Computed values

(100)-oriented Ta4Cr surface (I4/m), thickness t = 10.8 Å by HSE06 hybrid DFT => near-Fermi-level density of states (DOS, window half-width ≈ 0.2 eV) 0.816 states/eV per atom
PdAuAl4, (101) film, about 14 Å thick ({111} on the underlying cubic axes), with Ga for the outermost Al by optB86b-vdW (remark: doubtful) => near-Fermi-level density of states (DOS, window half-width ≈ 0.2 eV) 0.435 states/eV per atom
(100)-oriented NdRh2Ge2 surface (I4/mmm), thickness t = 8.2 Å by GGA-PBEsol (remark: doubtful) => near-Fermi-level density of states (DOS, window half-width ≈ 0.2 eV) 1.412 states/eV per atom, electron spin polarization in an energy window around EF 65.47 %
Sc2InSe (P63/mmc), (11-20) surface, 9.1 Å film by GGA-PBEsol => near-Fermi-level density of states (DOS, window half-width ≈ 0.2 eV) 0.783 states/eV per atom
V3Ga2 (P4/mbm) by r2SCAN meta-GGA => near-Fermi-level density of states (DOS, window half-width ≈ 0.2 eV) 0.502 states/eV per atom
Sc2GaSn3 (I41/amd), (001) surface, 22.6 Å film by HSE06 hybrid DFT => near-Fermi-level density of states (DOS, window half-width ≈ 0.2 eV) 0.435 states/eV per atom
(10-10)-oriented HgBi2 surface (P-3m1), thickness t = 7.8 Å by rVV10 (remark: doubtful) => near-Fermi-level density of states (DOS, window half-width ≈ 0.2 eV) 0.510 states/eV per atom
RuInO4, slab model of the (001) surface, slab thickness of about 8 Å, indexed in the ordered cell, O atoms nearest the surface replaced with Se by GGA-PBEsol => near-Fermi-level density of states (DOS, window half-width ≈ 0.2 eV) 0.452 states/eV per atom
Mg2Au9 (C2/m), (001) surface, 6.2 Å film by WC => near-Fermi-level density of states (DOS, window half-width ≈ 0.2 eV) 0.311 states/eV per atom
Cr5Al (P4/mmm) by r2SCAN+rVV10 (remark: doubtful) => near-Fermi-level density of states (DOS, window half-width ≈ 0.2 eV) 0.127 states/eV per atom, electron spin polarization in an energy window around EF -57.53 %, max. atomic spin moment ms 2.664 μ_B
(110)-oriented TiTaMoIr surface (F-43m), thickness t = 8.9 Å by r2SCAN meta-GGA => near-Fermi-level density of states (DOS, window half-width ≈ 0.2 eV) 0.656 states/eV per atom
TaNb2Mo3 (Cmmm) by r2SCAN+rVV10 => near-Fermi-level density of states (DOS, window half-width ≈ 0.2 eV) 0.654 states/eV per atom
TiAuAl, (11-20) film, about 11 Å thick, with Ga for the outermost Al by GGA-PBEsol => near-Fermi-level density of states (DOS, window half-width ≈ 0.2 eV) 1.014 states/eV per atom, electron spin polarization in an energy window around EF 1.57 %, max. atomic spin moment ms 0.171 μ_B
Zr2VTe4 (C2/m) by r2SCAN meta-GGA => near-Fermi-level density of states (DOS, window half-width ≈ 0.2 eV) 0.452 states/eV per atom, electron spin polarization in an energy window around EF -0.58 %, max. atomic spin moment ms 2.364 μ_B
TaWMoSe6 (Cm) by HSE06+D3(BJ) => near-Fermi-level density of states (DOS, window half-width ≈ 0.2 eV) 0.290 states/eV per atom
(110)-oriented PdAl surface (P213), thickness t = 13.7 Å by r2SCAN meta-GGA => near-Fermi-level density of states (DOS, window half-width ≈ 0.2 eV) 0.346 states/eV per atom